According to DFT (r2SCAN), a La2AgSi2(001) slab (C2/m) (top layer Ag, then La and, on the other side, top layer Si, then La) has a mean surface energy of 0.94 J/m² and a mean tensile surface stress averaged over directions of 1.2 N/m.

According to r²SCAN with HSE06 band edges, K2NiF4-type Ca2SiO4 has a p type limit above valence band of 0.82 eV and a n type limit below conduction band of 1.17 eV.